uncovered (0001) face of ruthenium, band of the C-H stretch of CH3 bonded to N (the highest in wavenumber of 4 such; 2 modes per cell) at the reacting site after the step Ti(NMe2)4 → Ti(NMe2)3* + NMe2*, 1.0 nm² cell
functional: r²SCAN+rVV10
remark: such values missed their lab check in r2SCAN+rVV10; the product may have lower forms
intensity-weighted mean harmonic frequency: 3114 cm^-1
anharmonicity-corrected wavenumber (Morse model): 2983 cm^-1
harmonic wavenumber after deuteration (H → D): 2299 cm^-1

amorphous SiO$_2$ surface model (OH coverage = 4.1 nm⁻²), band of the bend of OH bonded to Si (mixed with the bend of OH bonded to Ru and Si; the lower in wavenumber of 2 such; one mode per cell) at the reacting site before the step O-H* + O-Ru(EtCp)* → (O)2Ru* + EtCpH (earlier: Ru(EtCp)(dmpd) binds at O-H and loses dmpd as Hdmpd; dmpd = 2,4-dimethylpentadienyl), 1.5 nm² cell
functional: PBEsol
remark: such values missed their lab check in r2SCAN+rVV10; one small patch, and a learned potential made the glass
harmonic normal-mode frequency: 958 cm^-1